Simulation summary

| Compound | System | Method | Remark | Result |
|---|---|---|---|---|
| isolated system of two neutral xenon atoms | lowest-energy state found, zero impact parameter, as a function of c.m. collision energy | scalar-relativistic Hartree-Fock | the same calculation in r2SCAN missed its lab check on noble gases' repulsion below 80 eV | minimum interatomic separation R_min in a collision at 1000 eV 0.761 Å; minimum interatomic separation R_min in a collision at 3000 eV 0.541 Å |
| an isolated pair of neutral Sr and Bi atoms | lowest electronic state found, head-on collision, by centre-of-mass energy | scalar-relativistic MP2 | not checked against measurements | minimum interatomic separation R_min in a collision at 300 eV 0.998 Å; minimum interatomic separation R_min in a collision at 1000 eV 0.739 Å; minimum interatomic separation R_min in a collision at 3000 eV 0.534 Å |
| single gas-phase pair of neutral P and Pt atoms | lowest-energy state found, zero impact parameter, as a function of c.m. collision energy | scalar-relativistic MP2 | not checked against measurements; lacks spin-orbit coupling, which matters here | minimum interatomic separation R_min in a collision at 1 eV 1.603 Å; minimum interatomic separation R_min in a collision at 3 eV 1.554 Å; minimum interatomic separation R_min in a collision at 10 eV 1.441 Å; minimum interatomic separation R_min in a collision at 30 eV 1.274 Å; minimum interatomic separation R_min in a collision at 100 eV 1.043 Å |
| single gas-phase pair of neutral H and Ca atoms | lowest-energy state found, zero impact parameter, as a function of c.m. collision energy | scalar-relativistic Hartree-Fock | not checked against measurements | minimum interatomic separation R_min in a collision at 1000 eV 0.1344 Å; minimum interatomic separation R_min in a collision at 3000 eV 0.0637 Å |